Computed values

We ran r2SCAN+U on Cs4 F12 Fe2 K1 Li1 in R3̄m, rhombohedral and found that its mean phonon frequency (Cs) is 59 cm-1, its mean phonon frequency (K) is 165 cm-1, its mean phonon frequency (Li) is 349 cm-1, its mean phonon frequency (Fe) is 281 cm-1 and its mean phonon frequency (F) is 247 cm-1.
We ran DFT-r2SCAN on Ca2 In1 O6 Ru1 in P2₁/c, monoclinic and found that its mean phonon frequency (Ca) is 210 cm-1, its mean phonon frequency (In) is 178 cm-1, its mean phonon frequency (Ru) is 266 cm-1 and its mean phonon frequency (O) is 408 cm-1.